* ordered ZnS0.5Se0.5 in #6: r2SCAN+D4 calculated Eg 2.1 eV
* ScNi2Sb in Fm-3m: DFT (LDA) mean atomic volume 14 Å³/atom
* NbMgO3 in #63: SevenNet-0 (machine-learned potential) mean atomic volume 16 Å³/atom
* TiVO4 in Pmc21: hybrid DFT (HSE06) (remark: doubtful) calculated Eg 2.7 eV
* Zr6RuGa2 in P-62m: SevenNet-l3i5 (machine-learned potential) (remark: without LO-TO splitting) ω_max(Γ) 183 cm-1
* In2Ca6O in #225: DFT (r2SCAN) mean atomic volume 27 Å³/atom
* AuAgPd2In2 in P3m1: DFT (PBEsol) mean atomic volume 17 Å³/atom
* Hg2MgSTe2 in I-4m2: hybrid DFT (HSE06) mean atomic volume 32 Å³/atom
* BiSb3P4Se4 in P1, on the lattice of BiSb3P4S4: MACE-MPA-0+D3(BJ) (machine-learned potential) isotropic shear modulus μ (Hill approximation) 15.29 GPa, Young's modulus E in the Hill approximation 39.24 GPa, Poisson's ratio from the Hill-averaged bulk and shear moduli 0.283
* NiIrGe2 in P21/m: PET-OMat-S (machine-learned potential) mean atomic volume 15 Å³/atom
* ZnRuSr2O6 in #87: hybrid DFT (HSE06) softest optical mode frequency at q = 0 (negative if unstable) 74.12 cm-1
* AuLa3N3 in #123, uniaxial strain ∥ [100]: +2.25%: PET-OMAD-S (machine-learned potential) strain-induced change in total energy 3.287 meV atom⁻¹, uniaxial stress (tension positive) 2.240 GPa